Simulation summary

trigonal LaInWO6 [P-31c] by r2SCAN -> electron mass (in the ab plane) 0.64 m_e, electron mass (along c) 2.9 m_e
monoclinic Na3ErV2O8 [P21/c] by r2SCAN -> electron mass (along a) 2.1 m_e, electron mass (along b) 2.2 m_e, electron mass (normal to the ab plane) 4.2 m_e
tetragonal CuAsO4 [I41md] by r2SCAN -> electron mass (in the ab plane) 0.37 m_e, electron mass (along c) 2.5 m_e
BaPtF6 [R-3m] by r2SCAN -> electron mass (in the ab plane) 3.3 m_e, electron mass (along c) 1.9 m_e